Simulation summary

rubidium strontium rhodium fluoride RbSrRhF6 in F-43m by DFT (PBEsol) → enthalpy of formation -2.63 eV/atom
molybdenum palladium boride MoPdB2 in Pnma by DFT (PBEsol) → enthalpy of formation -0.29 eV/atom
ordered Mg0.25Cd0.25Zn0.5Te in Amm2 by r2SCAN meta-GGA → enthalpy of formation -0.67 eV/atom
Ru5Si3 in Cmmm by r2SCAN-L (remark: doubtful: it includes the strain energy of another functional's geometry) → enthalpy of formation -0.24 eV/atom
Ru-Pb compound Ru7Pb3 in C2/m by rMS-RPBEl (remark: doubtful: it includes the strain energy of another functional's geometry) → enthalpy of formation 0.62 eV/atom
Hg3GeS2Se2 in Cmmm by DFT-LDA (remark: doubtful: it includes the strain energy of another functional's geometry) → enthalpy of formation -0.18 eV/atom
ordered In0.5Al2.5PBi2 in Cm by WC (remark: doubtful: it includes the strain energy of another functional's geometry) → enthalpy of formation -0.03 eV/atom
Ta-W-Mo compound Ta2W3Mo2 in R-3m by optB88-vdW (remark: doubtful: it includes the strain energy of another functional's geometry) → enthalpy of formation -0.12 eV/atom
Pt5Au in Cmmm by SevenNet-l3i5 (machine-learned potential) → enthalpy of formation 0.04 eV/atom
Sr2TiBiSe6 in R-3 by PET-OMat-S (machine-learned potential) → enthalpy of formation -1.08 eV/atom
ordered InSe0.5S0.5 in P21/m by MS-PBEl (remark: doubtful: it includes the strain energy of another functional's geometry) → enthalpy of formation -0.49 eV/atom
SnSeTe in P21/m by SevenNet-l3i5 (machine-learned potential) (remark: doubtful: it includes the strain energy of another functional's geometry) → enthalpy of formation -0.18 eV/atom
Sc5Pt4Ga in P4/mmm by HSE06 hybrid DFT (remark: doubtful: it includes the strain energy of another functional's geometry) → enthalpy of formation -1.25 eV/atom
lead sulfide Pb5S6 in C2/m by r2SCAN meta-GGA → enthalpy of formation -0.50 eV/atom
Hg-Sc-Au compound HgScAu in P-62m by r2SCAN+SOC → enthalpy of formation -0.66 eV/atom
platinum palladium nickel silicide Pt2PdNiSi4 in Pm by DFT (PBEsol) → enthalpy of formation -0.67 eV/atom
Hf3NbC2N2 in R3m by r2SCAN meta-GGA (remark: doubtful) → enthalpy of formation -1.40 eV/atom
BiSbSeTe2 in R3m by r2SCAN+D3(BJ) → enthalpy of formation -0.25 eV/atom
Sn2GeZnO4 in Pm by GAM (remark: doubtful: it includes the strain energy of another functional's geometry) → enthalpy of formation -1.06 eV/atom
Ag2HgSnSe2Te2 in C2 by optPBE-vdW → enthalpy of formation -0.15 eV/atom
ordered CdSe0.375Te0.625 in P3m1 by WC (remark: doubtful: it includes the strain energy of another functional's geometry) → enthalpy of formation -0.32 eV/atom
MnSeO5 in C2/c by DFT (PBEsol) → enthalpy of formation -0.99 eV/atom
cesium hafnium iodide CsHfI3 in P63/mmc by DFT (PBEsol) → enthalpy of formation -1.15 eV/atom
Zr3S5Te in P3m1 by r2SCAN+D3(BJ) → enthalpy of formation -1.72 eV/atom